First-principles data

## Pt4C [#221]
DFT (PBE) results
formation energy: 0.45 eV/atom

## TaSnS4, 2D sheet
DFT (r2SCAN) results
work function: 5.54 eV